Q: What does r2SCAN+rVV10 with HSE06 band edges give for a CdO(100)/SnO2(110) stack?
A: The valence band discontinuity ΔEv (positive if higher in the film) is 0.258 eV and the conduction band discontinuity ΔEc (positive if higher in the film) is -1.72 eV.

Task: estimate the r2SCAN+rVV10 with HSE06 band edges result for F-43m ZnTe(110) on Ia-3 Lu2O3(110).
Answer: valence band discontinuity ΔEv (positive if higher in the film) 2.43 eV and conduction band discontinuity ΔEc (positive if higher in the film) -1.25 eV

Q: What does r2SCAN+rVV10 with HSE06 band edges give for a MgI2(0001)/ThS2(001) stack?
A: The valence band discontinuity ΔEv (positive if higher in the film) is -1.89 eV and the conduction band discontinuity ΔEc (positive if higher in the film) is 0.599 eV.

Task: estimate the r2SCAN+rVV10 with HSE06 band edges result for P63/m Ca5P3O12F(11-20) on P21/m Zn3Mo2O9(001).
Answer: valence band discontinuity ΔEv (positive if higher in the film) -0.385 eV and conduction band discontinuity ΔEc (positive if higher in the film) 2.75 eV

Q: What does r2SCAN+rVV10 with HSE06 band edges give for a tetragonal ZrO2(001)/Sr3V2O8(01-12) stack?
A: The valence band discontinuity ΔEv (positive if higher in the film) is 0.287 eV and the conduction band discontinuity ΔEc (positive if higher in the film) is 0.746 eV.

Task: estimate the r2SCAN+rVV10 with HSE06 band edges result for a NaCl(110)/ScAl3N4(010) [wurtzite (11-20)] stack.
Answer: valence band discontinuity ΔEv (positive if higher in the film) -2.45 eV and conduction band discontinuity ΔEc (positive if higher in the film) -0.808 eV

Task: estimate the r2SCAN+rVV10 with HSE06 band edges result for a CsF(110)/CuInSe2(110) stack.
Answer: valence band discontinuity ΔEv (positive if higher in the film) -3.40 eV and conduction band discontinuity ΔEc (positive if higher in the film) 3.20 eV

Q: What does r2SCAN+rVV10 with HSE06 band edges give for a BiOCl(001)/As2O5(100) stack?
A: The valence band discontinuity ΔEv (positive if higher in the film) is 0.362 eV and the conduction band discontinuity ΔEc (positive if higher in the film) is -0.0646 eV.